Simulation summary

PBEsol run on Y4Si3 (space group I-43d), compare: mixture finished: volume in PBEsol = 23.34 Å³ per atom, formation energy in PBEsol = -0.791 eV per atom
r²SCAN+U, scaled to measurement run on Mg6GeO8 (space group Fm-3m) finished: energy of Mn²⁺'s emission from r2SCAN+U = 1.68 eV
r2SCAN run on LaNi4B (space group P6/mmm) finished: bulk modulus = 155 GPa
r2SCAN run on La3AuO (space group Pnma), (2 1 0) surface plane finished: work function = 2.73 eV
r²SCAN+rVV10 run on In2Bi (space group P63/mmc), (10-10) surface plane (remark: perhaps lowered by a distortion) finished: surface energy = 0.48 J/m²
the study of doping limits (r²SCAN, against HSE06's band edges) run on MgS (space group F-43m) finished: p-type doping limit above the valence-band top = 0.56 eV, n-type doping limit below the conduction-band bottom = -0.617 eV
r²SCAN+rVV10 run on ordered MgSe0.75S0.25 (space group Pmm2) finished: density = 3.03 g/cm³, energy above competing phases = 36 meV/atom, cohesive energy = 3.80 eV/atom
r2SCAN run on Nd2O2(O2) (space group C2/m) finished: energy of formation = -3.09 eV per atom
r2SCAN run on Fe5Ga3Ge2 (space group C2/m) finished: net moment = 0.00 μB per atom
r2SCAN run on Ba8Mn8O21 (space group Pm) finished: density = 5.99 g/cm³, energy above competing phases = 0 meV/atom, cohesive energy = 5.35 eV/atom
HSE06 run on Ba4Lu6O13 (space group Iba2) finished: least vertical distance from the electrons' band to the next, near its edge, in HSE06, up to 5 eV = 0.98 eV
RPBE run on YAg2Zn3 (space group P6/mmm) (remark: +2.77 eV and +2.06 eV on other faces) finished: adsorption energy of C by RPBE = 2.28 eV
r2SCAN run on Sc2RuAl3 (space group P63/mmc) finished: bulk modulus = 119 GPa
r2SCAN run on ordered AuIn0.5Al0.5 (space group P21/m), (1 1 -2) surface plane finished: surface energy = 0.72 J/m²
r²SCAN+U run on MgCdFe2Ti2(PO4)6 (space group R3) finished: volume = 12.4 Å³ per atom
r2SCAN run on Sc8ZrSi2N6 (space group R-3) finished: net moment = 0.00 μB per atom